Simulation summary

With LAK on r²SCAN geometries, we obtain for an O atom (neighbours Zn at 1.90 Å (which has 4 O), Zn at 2.17 Å (5 O), In at 2.20 Å (4 O), In at 2.34 Å (6 O); 2.48 Å from the defect) at interstitial H (charge -1; as H on metal; nearest metals Zn at 1.8 Å, In at 1.9 Å, Zn at 2.9 Å, Ga at 3.0 Å and Zn at 3.2 Å) in amorphous In-Ga-Zn oxide (In:Ga:Zn = 1:1:2) (remark: such values missed their lab check; a learned potential made the glass; usually not the lowest form at this charge) a NQCC C_Q for ¹⁷O of 2.86 MHz and a η (EFG) of 0.18.
With DFT-PBEsol, we obtain for a single molybdenum adatom supported on monolayer SnS$_2$ in the 1T phase (remark: the same calculation in r2SCAN+rVV10 missed its lab check on barriers; functionals disagree on its spin) an activation energy for adatom hopping along the easiest direction of 1.749 eV.
Calculations on the surface reaction IrF$_6$_ads → IrF$_5$_ads + F_ads on Ir(111) with 3.9 × 10¹⁴ cm⁻² of preadsorbed NH (A = 1.03 nm²) with r²SCAN+rVV10//rev-vdW-DF2 (remark: the same calculation in rev-vdW-DF2 missed its lab check on clean surfaces' barriers; the layer has a lower arrangement that the search missed; the barrier may be far too high, as the path may not begin at the reactant's lowest pose; the search may have missed a lower arrangement of the layer) yield an energy barrier for the surface reaction from the adsorbed initial state of 0.43 eV, a transition-state energy referenced to the vapor-phase reactant of -3.18 eV and a TS energy shift, covered minus clean surface, gas-referenced of -0.42 eV.
With DFT-r2SCAN, we obtain for an O atom (bonded to 1 In and 3 Zn; 2.47 Å from the defect) at interstitial H (charge -1; as H on metal; nearest metals Zn at 1.6 Å, Zn at 1.8 Å, Zn at 1.8 Å, Zn at 2.5 Å and Zn at 3.3 Å) in amorphous In-Zn oxide (In:Zn = 1:3) (remark: not checked against measurements; a learned potential made the glass; usually not the lowest form at this charge; without the cell's charged background, about 0.2 eV higher per unit of positive charge; with the core hole its sign may differ) an O 1s binding energy shift without final-state effects, relative to the O average in the defect-free film of -0.14 eV and a defect-induced initial-state shift in the O 1s binding energy of the same atom of -0.19 eV.